DFT results

ScTi₂Mo₂Ru₂(112̄0) slab in #166
functional: r²SCAN
WF: 4.33 eV

Cu₃SCl₂(010) slab in #44
functional: r²SCAN
WF: 5.35 eV

Sc₂C(101̄3) slab in #164
functional: PBEsol
WF: 2.98 eV

MoBe₂(112̄0) slab in #194
functional: r²SCAN
WF: 4.76 eV